Simulation summary

Compound & Space group & Case & Theory & Result \\
\hline
MgNi2Si3 & I4/mmm & - & PET-OMat-S (machine-learned potential) & elastic constant C44 26.69 GPa; Poisson's ratio (Hill average) 0.382; longitudinal speed of sound in a polycrystal 5.930 km/s; transverse speed of sound in a polycrystal 2.591 km/s; elastic Debye temperature 358.6 K \\
ordered CdSe0.25Te0.75 & P3m1 & - & Stillinger-Weber (force field) & elastic constant C44 20.10 GPa; Poisson's ratio (Hill average) 0.290; longitudinal speed of sound in a polycrystal 3.567 km/s; transverse speed of sound in a polycrystal 1.938 km/s; elastic Debye temperature 202.1 K \\
Mg2TiPb & P4/mmm & - & MACE-MPA-0 (machine-learned potential) & elastic constant C44 40.42 GPa; Poisson's ratio (Hill average) 0.263; longitudinal speed of sound in a polycrystal 3.963 km/s; transverse speed of sound in a polycrystal 2.247 km/s; elastic Debye temperature 270.2 K \\
GdCu2Ge2 & I4/mmm & - & PET-OMat-S (machine-learned potential) & elastic constant C44 56.69 GPa; Poisson's ratio (Hill average) 0.272; longitudinal speed of sound in a polycrystal 4.467 km/s; transverse speed of sound in a polycrystal 2.501 km/s; elastic Debye temperature 320.6 K \\
Pt2Pd3Cu & P4/mmm & - & EAM (force field) & elastic constant C44 84.58 GPa; Poisson's ratio (Hill average) 0.364; longitudinal speed of sound in a polycrystal 4.323 km/s; transverse speed of sound in a polycrystal 2.000 km/s; elastic Debye temperature 276.4 K \\
BaMg2Au2 & I4/mmm & - & PET-OMAD-S (machine-learned potential) & elastic constant C44 21.33 GPa; Poisson's ratio (Hill average) 0.338; longitudinal speed of sound in a polycrystal 3.034 km/s; transverse speed of sound in a polycrystal 1.502 km/s; elastic Debye temperature 172.9 K \\
NbZn2Ge & P4/mmm & - & PET-MAD-S 1.6 (machine-learned potential) & elastic constant C44 69.96 GPa; Poisson's ratio (Hill average) 0.299; longitudinal speed of sound in a polycrystal 4.936 km/s; transverse speed of sound in a polycrystal 2.641 km/s; elastic Debye temperature 354.6 K \\
PbZn5Te6 & P3m1 & - & SevenNet-0 (machine-learned potential) & elastic constant C44 6.25 GPa; Poisson's ratio (Hill average) 0.374; longitudinal speed of sound in a polycrystal 3.034 km/s; transverse speed of sound in a polycrystal 1.360 km/s; elastic Debye temperature 144.0 K \\
Cd2WVN4 & P-6m2 & - & PET-OMat-S (machine-learned potential) & elastic constant C44 2.99 GPa; Poisson's ratio (Hill average) 0.422 \\
Ga3Al3As2Sb4 & P3m1 & - & SG4 & elastic constant C44 23.64 GPa; Poisson's ratio (Hill average) 0.284; Vickers hardness (empirical estimate) 4.351 GPa; longitudinal speed of sound in a polycrystal 4.470 km/s; transverse speed of sound in a polycrystal 2.453 km/s; elastic Debye temperature 272.1 K \\
tungsten diarsenide & I4/mcm & - & SevenNet-l3i5 (machine-learned potential) & elastic constant C44 47.27 GPa; Poisson's ratio (Hill average) 0.351; longitudinal speed of sound in a polycrystal 4.590 km/s; transverse speed of sound in a polycrystal 2.201 km/s; elastic Debye temperature 286.8 K \\
VIrGe & P-42m & - & PET-OMat-S (machine-learned potential) & elastic constant C44 63.26 GPa; Poisson's ratio (Hill average) 0.352; longitudinal speed of sound in a polycrystal 4.986 km/s; transverse speed of sound in a polycrystal 2.381 km/s; elastic Debye temperature 311.0 K \\
Sr4Cd5La & P4/mmm & - & MACE-MPA-0 (machine-learned potential) & elastic constant C44 21.95 GPa; Poisson's ratio (Hill average) 0.239; longitudinal speed of sound in a polycrystal 3.091 km/s; transverse speed of sound in a polycrystal 1.810 km/s; elastic Debye temperature 186.1 K \\
ordered Ba0.8Ca0.2O & I4/m & keeping the Sr4CaO5 lattice & MACE-MPA-0 (machine-learned potential) & elastic constant C44 35.26 GPa; Poisson's ratio (Hill average) 0.330; longitudinal speed of sound in a polycrystal 5.767 km/s; transverse speed of sound in a polycrystal 2.903 km/s; elastic Debye temperature 377.8 K \\
Ta4AuC2P & P-6m2 & - & PET-MAD-S 1.6 (machine-learned potential) & elastic constant C44 117.7 GPa; Poisson's ratio (Hill average) 0.292; longitudinal speed of sound in a polycrystal 4.870 km/s; transverse speed of sound in a polycrystal 2.640 km/s; elastic Debye temperature 362.6 K \\
LaYAl2 & P4/mmm & - & PET-OMat-S (machine-learned potential) & elastic constant C44 54.99 GPa; Poisson's ratio (Hill average) 0.268 \\